DFT-PBEsol gives layered hexagonal GaN (layers constrained to be planar) co-doped with 4.17% Mg on the cation sublattice and 4.17% O on the anion sublattice (relaxed lattice parameters and positions (zero stress), one Ga46Mg2N46O2 SQS, no configurational averaging) (remark: not checked against measurements) a lattice constant a of 3.317 Å and a lattice constant c of 4.699 Å.
HSE06 on r²SCAN geometries gives an O atom (bonded to 3 Ga; 3.65 Å from the defect) at an O vacancy holding two H (charge 0; as two H on metals; the missing O was bonded to 2 In and 2 Ga; nearest metals Ga at 2.1 Å, In at 2.1 Å, Ga at 2.2 Å, In at 2.5 Å and Ga at 3.3 Å) in a-In-Ga-O (cation ratio In:Ga = 3:1) (remark: such values missed their lab check; a learned potential made the glass) a quadrupole coupling C_Q of ¹⁷O of 3.44 MHz.